First-principles data

HSE06+D3 run on β-O (R-3m) finished: largest local spin magnetic moment μ_spin = 0.831 μ_B